Calculated properties

Task: estimate the AM05 result for LiRb₂AsF₆ (space group Fm3̄m) (remark: doubtful).
Answer: mean electron effective mass 1.45 electron masses

Q: What does HSE06 give for ordered BeZnTe₀.₅S₁.₅ (space group Cm) (remark: doubtful)?
A: The mean electron effective mass is 0.40 electron masses.